Formula, Space group, System, Theory, Remark, Result
wurtzite AlN, P63mc, "Ge on Al's site next to Y on Al's site, charge 0, spin 1/2, about C1 symmetry, nucleus: N with 2 Al at 1.83 to 1.84 Å, 1 Ge at 1.91 Å and 1 Y at 2.19 Å, 1.91 Å from the atom with the most spin", PBEsol on HSE06 geometries, this charge is never the stable one, isotropic ¹⁴N hfcc 43.4 MHz; ¹⁴N anisotropic hyperfine constant b (A∥ = a + 2b) 5.36 MHz; spin density integrated over the atom's Voronoi cell 0.118 electrons
h-BN, P63/mmc, "C_B–N_B, at the measured lattice, charge 0, spin 1/2, about C1 symmetry, nucleus: N with 2 N at 1.40 to 1.41 Å, part of the defect and with the most spin", DD-PBE0 on HSE06 geometries, -, isotropic ¹⁴N hfcc 43.0 MHz; ¹⁴N anisotropic hyperfine constant b (A∥ = a + 2b) 41.1 MHz; quadrupolar coupling constant CQ for nitrogen-14 4.51 MHz; spin density integrated over the atom's Voronoi cell 0.674 electrons